[MACE-MPA-0 (machine-learned potential)] BaPt2Zn2 (space group I4/mmm), at 3 GPa (remark: without LO-TO splitting): highest-frequency Γ mode without LO–TO splitting = 160 cm^-1